Calculated properties

GeSiBr (P-3m1) / rev-vdW-DF2 / calculated band gap: 0.88 eV
monoclinic KAgTa2Si4O14 (P2_1) / HSE06 / calculated band gap: 5.47 eV